transition-state theory on HSE06-D3(BJ)//r²SCAN+rVV10 gives the reaction Si-H* + GeH4 → Si-GeH3* + H2 on H-passivated Si(100)-2×1 with each dimer atom bonded to one H (1.18 nm² slab cell, gas phase at 10 Pa) (remark: r2SCAN+rVV10 missed its lab check on sticking probabilities; a lower path may exist; with estimated vibrations) a log10 of the rate constant from the adsorbed state in s⁻¹ at 250 °C of -10.0. transition-state theory on optB88-vdW//r²SCAN+rVV10 gives the reaction O-H* + AlCl3 → O-AlCl2* + HCl at a full inhibitor layer of (dimethylamino)trimethylsilane (bound by SiMe3(NMe2) + H* → SiC3H9* + C2H7N; 0.7 per nm²) on methylated a-SiO2 representing SiOCH, with surface densities of 2.8 nm⁻² for Si-CH3 and 1.4 nm⁻² for OH (1.45 nm² slab cell, gas phase at 10 Pa) (remark: not checked against measurements; from a constrained structure, not a true saddle; one patch of a glass that a learned potential made; the slab may have a lower form; with estimated vibrations) a log10 of the rate constant from the adsorbed state in s⁻¹ at 250 °C of -2.7. transition-state theory on HSE06-D3(BJ)//r²SCAN+rVV10 predicts that the reaction [C5H9O2]* + MoCl5 → Cl* + [C5H9O2]MoCl4 at a full inhibitor layer of pivalic acid (bound by tBuCOOH + OH* → C5H9O2* + H2O; 3.6 per nm²), less one molecule per cell, on amorphous Al2O3 with 7.2 OH per nm² (1.11 nm² cell, gas at 10 Pa) (remark: not checked against measurements; from a constrained structure, not a true saddle; one patch of a glass that a learned potential made; the slab has a lower form; with estimated vibrations) has a log10 of the rate constant from the adsorbed state in s⁻¹ at 400 °C of -0.1. transition-state theory on optB88-vdW//r²SCAN+rVV10 predicts that the reaction [C4H7O]* + Ru(EtCp)(dmpd) → dmpd* + [C4H7O]Ru(EtCp)* (Ru(EtCp)(dmpd) = (2,4-dimethylpentadienyl)(ethylcyclopentadienyl)ruthenium) at a full inhibitor layer of butanal (bound by butanal → C4H7O* + ½ H2; 3.8 per nm²) on clean ruthenium (0001) surface (1.57 nm² slab cell, gas phase at 10 Pa) (remark: not checked against measurements; from a constrained structure, not a true saddle; with estimated vibrations) has a log10 of the rate constant from the adsorbed state in s⁻¹ at 250 °C of -36.2. transition-state theory on optB88-vdW//r²SCAN+rVV10 gives the reaction [C2H2N3]* + Ru(EtCp)2 → EtCp* + [C2H2N3]Ru(EtCp) (Ru(EtCp)2 = bis(ethylcyclopentadienyl)ruthenium) at a full inhibitor layer of 1,2,4-triazole (bound by triazole + NH2* → C2H2N3* + NH3; 3.4 per nm²) on amorphous Si3N4 with surface densities of 4.3 NH2 and 4.3 NH per nm² (1.16 nm² slab cell, gas phase at 10 Pa) (remark: not checked against measurements; from a constrained structure, not a true saddle; its edge-sharing tetrahedra may be unusually reactive; one patch of a glass that a learned potential made; the slab has a lower form; with estimated vibrations) a log10 of the rate constant from the adsorbed state in s⁻¹ at 250 °C of -32.1. transition-state theory on rev-vdW-DF2//r²SCAN+rVV10 gives the reaction O-[C3H9Si]* + HfCl4 → O-HfCl3* + [C3H9Si]Cl at a full inhibitor layer of (dimethylamino)trimethylsilane (bound by SiMe3(NMe2) + H* → SiC3H9* + C2H7N; 3.4 per nm²), less one molecule per cell, on amorphous TiO2 with 4.1 OH/nm² (1.46 nm² slab cell, gas phase at 10 Pa) (remark: not checked against measurements; one patch of a glass that a learned potential made; with estimated vibrations) a log10 of the rate constant from the adsorbed state in s⁻¹ at 250 °C of -2.1. transition-state theory on optB88-vdW//r²SCAN+rVV10 predicts that the reaction [C2H3O2]* + MoO2Cl2 → Cl* + [C2H3O2]MoO2Cl* at a full inhibitor layer of acetic acid (bound by AcOH → C2H3O2* + ½ H2; 6.8 per nm²), less one molecule per cell, on clean cobalt (0001) surface (1.47 nm² slab cell, gas phase at 10 Pa) (remark: not checked against measurements; a lower path may exist; from a constrained structure, not a true saddle; the top may be a constrained point on the way into the layer; with estimated vibrations) has a log10 of the rate constant from the adsorbed state in s⁻¹ at 400 °C of 8.4. transition-state theory on optB88-vdW//r²SCAN+rVV10 gives the reaction Si2Cl6 → Si2Cl5* + Cl* on clean copper (111) surface (0.88 nm² slab cell, gas phase at 10 Pa) (remark: r2SCAN+rVV10 missed its lab check on sticking probabilities; a lower, reacted state exists) a log10 of the rate constant from the adsorbed state in s⁻¹ at 250 °C of 5.1. transition-state theory on rev-vdW-DF2//r²SCAN+rVV10 gives the reaction Hf(NMe2)4 → Hf(NMe2)3* + NMe2* (Hf(NMe2)4 = tetrakis(dimethylamido)hafnium) on clean tungsten (110) surface (1.13 nm² slab cell, gas phase at 10 Pa) (remark: this method missed its lab check on sticking probabilities; a higher saddle may lie on the way; with estimated vibrations) a log10 of the rate constant from the adsorbed state in s⁻¹ at 250 °C of 8.8. transition-state theory on rev-vdW-DF2//r²SCAN+rVV10 gives the reaction HfCl4 → HfCl3* + Cl* at a full inhibitor layer of 3-hexyne (bound by hexyne + H* → C6H11*; 2.5 per nm²) on amorphous HfO2 with 6.7 OH per nm² (1.19 nm² cell, gas at 10 Pa) (remark: not checked against measurements; a lower path may exist; from a constrained structure, not a true saddle; includes a rearrangement of the surface; one patch of a glass that a learned potential made; the top may be a constrained point on the way into the layer; with estimated vibrations) a log10 of the rate constant from the adsorbed state in s⁻¹ at 250 °C of -0.9. transition-state theory on optB88-vdW//r²SCAN+rVV10 predicts that the reaction hexyne → C6H10* (in which its C bonds to the surface's O; hexyne = 3-hexyne) on amorphous MoO3 with 4.1 × 10¹⁴ OH/cm² (model of Mo native oxide) (1.46 nm² slab cell, gas phase at 10 Pa) (remark: r2SCAN+rVV10 missed its lab check on sticking probabilities; one patch of a glass that a learned potential made; the path was followed in a higher electronic state; with estimated vibrations) has a log10 of the rate constant from the adsorbed state in s⁻¹ at 250 °C of 2.6. transition-state theory on ωB97M-V//r²SCAN+rVV10 gives the reaction [C6H6N]* + Ru(tmm)(CO)3 → [C6H6N]Ru(tmm)(CO)2* + CO (Ru(tmm)(CO)3 = tricarbonyl(trimethylenemethane)ruthenium) at a full inhibitor layer of aniline (bound by aniline + OH* → C6H6N* + H2O; 3.9 per nm²), less one molecule per cell, on amorphous Ta2O5 with 4.7 OH/nm² (1.27 nm² slab cell, gas phase at 10 Pa) (remark: not checked against measurements; from a constrained structure, not a true saddle; one patch of a glass that a learned potential made; the slab has a lower form; with estimated vibrations) a log10 of the rate constant from the adsorbed state in s⁻¹ at 250 °C of -9.1. transition-state theory on optB88-vdW//r²SCAN+rVV10 predicts that the reaction hexyne → C6H10* (in which its C bonds to the surface's N; hexyne = 3-hexyne) on bare TiN(100) (1.16 nm² cell, gas at 10 Pa) (remark: r2SCAN+rVV10 missed its lab check on sticking probabilities; with estimated vibrations) has a log10 of the rate constant from the adsorbed state in s⁻¹ at 250 °C of 4.1.